Calculated properties

O-MoH(C5H5)2*-modified a-SiO2 (4.1 OH per square nanometre), the chemisorbed product of O-H* + MoCp2H2 → O-MoH(C5H5)2* + H2, reaction MoH(C5H5)2* + H2 → MoH2(C5H5)2* + H* (with that H on an atom that held the fragment, and then MoC10H12 leaves to the gas), 1.45 nm² cell, gas at 10 Pa | transition-state theory on HSE06-D3(BJ)//r²SCAN+rVV10 (remark: not checked against measurements; an approximate top, which may be no true saddle; one patch of a glass that a learned potential made; the precursor's own reaction is doubtful; the slab has a lower form) | Arrhenius activation energy of the reaction from the adsorbed state (250 °C): 1.23 eV | log10 of the rate constant of the reaction from the adsorbed state in s⁻¹ (250 °C): -0.2 | log10 of the reverse rate constant in s⁻¹ (250 °C): -0.2 | log10 of the reaction probability per collision (250 °C): -12.7